Simulation summary

a single W adatom on the Ru(0001) surface whose outermost layer is one-quarter Mg was studied in r2SCAN+rVV10 (remark: not checked against measurements; the program warned about an electronic state; the slab's magnetism may be an artefact; the added element's arrangement is assumed), where its exchange-mechanism migration barrier of the adatom at the surface equals 2.885 eV.